{"compound": "orthorhombic CuIrNiAl", "space_group": "Pmmm, #47", "method": "MS-B86bl", "V/N [Å³/atom]": 12.3}
{"compound": "Cs2NaYbF6", "space_group": "Fm-3m", "method": "DFT-PBEsol", "remark": "without LO-TO splitting", "highest Γ-point phonon frequency [1/cm]": 484}
{"compound": "rhombohedral Ti₄SiC₂N₃", "space_group": "R3m, #160", "method": "PET-OMat-S (machine-learned potential)", "remark": "without LO-TO splitting", "highest Γ-point phonon frequency [1/cm]": 690}
{"compound": "Hf4RuAg3", "space_group": "P4/mmm", "method": "DFT-PBEsol", "C33 [GPa]": 151.1, "C44 [GPa]": 60.21, "Hill-averaged Poisson ratio": 0.403, "vL (polycrystal) [km/s]": 3.768, "shear sound speed (polycrystalline) [km/s]": 1.522, "θD from the mean sound velocity [K]": 194.6}
{"compound": "monoclinic Sm₂NiZnO₆", "space_group": "C2/m, #12", "method": "DFT-PBEsol", "calculated bandgap [eV]": 0.00}
{"compound": "orthorhombic Li₂HgGeS₂Se₂", "space_group": "Fmm2, #42", "method": "DFT-PBEsol", "θD from the mean sound velocity [K]": 213.1}
{"compound": "rhombohedral MnRuCoGa", "space_group": "R3m, #160", "method": "DFT-PBEsol", "remark": "doubtful", "volumetric mass density [g/cm^3]": 9.684, "mean distance to the closest neighbouring atom [Å]": 2.492, "lattice parameter along the a axis [Å]": 4.096, "lattice parameter c [Å]": 10.08, "average of the 8 shortest interatomic distances from the Co site [Å]": 2.512}
{"compound": "monoclinic Sc₅GaN₆", "space_group": "C2/m, #12", "system": "+3% biaxial strain in the (001) plane", "method": "SCAN", "calculated lowest direct band-gap energy E_dir [eV]": 1.667}